Computed values

Calculations on L10 VPt (+2% biaxial strain in the (001) plane, other dimensions held) with HSE yield a lowest optical phonon frequency at Γ (imaginary shown as negative) of 162.7 1/cm.
With HSE, we obtain for SnSi2CGe2 (I-4m2) a lowest optical phonon frequency at Γ (imaginary shown as negative) of 61.40 1/cm.
Calculations on ordered Sc0.5In0.25Al0.25N (P4mm, #99) with GGA-PBEsol yield a lowest optical phonon frequency at Γ (imaginary shown as negative) of -95.57 1/cm.
Calculations on Mg3SnSe4 (I-42m, #121) with GGA-PBEsol yield a lowest optical phonon frequency at Γ (imaginary shown as negative) of 45.06 1/cm, an average ε∞ of 6.325, a static refractive index n(0) averaged over directions of 2.515 and an optical anisotropy Δn (ne − no) of -0.098.